Calculated properties

r2SCAN+rVV10 with HSE06 band edges run on Al4Sb3As (P-43m), Au on Al's site, an ordered alloy finished: ZPL position for electron capture by a center of charge 0 = 0.88 eV, Franck–Condon shift for electron capture at charge 0 = 0.12 eV, mean phonon energy Eph for capture of an electron by the 0 charge state = 29 meV, lower-bound Huang-Rhys factor for capture of an electron by the defect with charge 0 = 4.3, classical electron capture barrier for charge state 0 = 1.15 eV, photoluminescence linewidth at room temperature for recombination of a conduction-band electron with the defect in charge state 0 = 0.20 eV
r2SCAN with HSE06 band edges + a polaron self-interaction correction run on zincblende aluminum phosphide (F-43m), Bi_P center finished: ZPL position for electron capture by a center of charge +1 = 1.84 eV, Franck–Condon shift for electron capture at charge +1 = 0.29 eV, mean phonon energy Eph for capture of an electron by the +1 charge state = 43 meV, lower-bound Huang-Rhys factor for capture of an electron by the defect with charge +1 = 6.7, classical electron capture barrier for charge state +1 = 2.09 eV, photoluminescence linewidth at room temperature for recombination of a conduction-band electron with the defect in charge state +1 = 0.32 eV
DD-RSH-CAM run on luzonite Ga3AlAs4 (P-43m), Co_i center, an ordered alloy (remark: a lower state may be missing; this method missed its lab check on levels) finished: ZPL position for electron capture by a center of charge +2 = 1.54 eV, Franck–Condon shift for electron capture at charge +2 = 0.45 eV, luminescence band maximum for radiative capture of an electron by the defect with charge +2 = 1.09 eV, photoluminescence linewidth at room temperature for recombination of a conduction-band electron with the defect in charge state +2 = 0.36 eV
hybrid DFT (HSE06) run on Zn2SnO4 (P4122), interstitial Cu (remark: a lower state may be missing; this method missed its lab check on levels) finished: E_ZPL (hole capture, initial charge +1) = 1.90 eV, relaxation energy for hole capture in charge state +1 = 1.47 eV, mean phonon energy of the q → q + 1 hole-capture transition with q = +1 = 39 meV, classical hole capture barrier (q = +1) = 0.03 eV
hybrid DFT (HSE06) run on 2H-molybdenum diselenide (P63/mmc), I_Se center (remark: not converged with the cell's size; this method missed its lab check on levels) finished: E_ZPL (hole capture, initial charge 0) = 0.94 eV, relaxation energy for hole capture in charge state 0 = 0.12 eV, mean phonon energy of the q → q + 1 hole-capture transition with q = 0 = 28 meV, lower-bound estimate of the Huang–Rhys parameter S for hole trapping in charge state 0 = 4.4, classical hole capture barrier (q = 0) = 1.37 eV, emission peak energy for radiative hole capture in charge state 0 = 0.82 eV
hybrid DFT (HSE06) run on MgZnSe2 (P-4m2), Ti_Zn center, an ordered alloy (remark: this method missed its lab check on levels) finished: E_ZPL (hole capture, initial charge 0) = 1.75 eV, relaxation energy for hole capture in charge state 0 = 0.39 eV, mean phonon energy of the q → q + 1 hole-capture transition with q = 0 = 29 meV, lower-bound estimate of the Huang–Rhys parameter S for hole trapping in charge state 0 = 13.7, classical hole capture barrier (q = 0) = 1.15 eV, emission peak energy for radiative hole capture in charge state 0 = 1.35 eV
hybrid DFT (HSE06) run on ScAl7N8 (Cm), As_i center, an ordered alloy (remark: a lower state may be missing; not converged with the cell's size; this method missed its lab check on levels) finished: E_ZPL (hole capture, initial charge -1) = 3.11 eV, relaxation energy for hole capture in charge state -1 = 0.65 eV, mean phonon energy of the q → q + 1 hole-capture transition with q = -1 = 73 meV, lower-bound estimate of the Huang–Rhys parameter S for hole trapping in charge state -1 = 8.8, classical hole capture barrier (q = -1) = 2.34 eV, emission peak energy for radiative hole capture in charge state -1 = 2.46 eV
DD-RSH-CAM run on silicon carbodiimide nitride (Aea2), Pd_C center finished: E_ZPL (hole capture, initial charge -1) = 3.98 eV, relaxation energy for hole capture in charge state -1 = 1.60 eV, emission peak energy for radiative hole capture in charge state -1 = 2.38 eV, FWHM at room temperature of the luminescence from hole capture by a centre of charge -1 = 0.79 eV
hybrid DFT (HSE06) run on GaAl7N8 (Cm), Ag on Ga's site, an ordered alloy finished: ZPL position for electron capture by a center of charge -1 = 2.76 eV, Franck–Condon shift for electron capture at charge -1 = 0.59 eV, mean phonon energy Eph for capture of an electron by the -1 charge state = 76 meV, lower-bound Huang-Rhys factor for capture of an electron by the defect with charge -1 = 7.7, classical electron capture barrier for charge state -1 = 2.01 eV, luminescence band maximum for radiative capture of an electron by the defect with charge -1 = 2.18 eV
r2SCAN with HSE06 band edges run on ceria (cerium(IV) oxide) (Fm-3m, No. 225), Ce-site Mn (remark: this method missed its lab check on levels) finished: ZPL position for electron capture by a center of charge +1 = 1.97 eV
hybrid DFT (HSE06) run on Ga3AlP4 (P-43m), Co_i center, an ordered alloy (remark: a lower state may be missing; this method missed its lab check on levels) finished: E_ZPL (hole capture, initial charge 0) = 1.93 eV, relaxation energy for hole capture in charge state 0 = 0.36 eV, emission peak energy for radiative hole capture in charge state 0 = 1.57 eV, FWHM at room temperature of the luminescence from hole capture by a centre of charge 0 = 0.33 eV
DD-RSH-CAM run on InAlP2 (P-4m2), Cr_In center (remark: this method missed its lab check on levels) finished: ZPL position for electron capture by a center of charge 0 = 1.58 eV, Franck–Condon shift for electron capture at charge 0 = 0.24 eV, mean phonon energy Eph for capture of an electron by the 0 charge state = 39 meV, lower-bound Huang-Rhys factor for capture of an electron by the defect with charge 0 = 6.1, classical electron capture barrier for charge state 0 = 1.90 eV, luminescence band maximum for radiative capture of an electron by the defect with charge 0 = 1.34 eV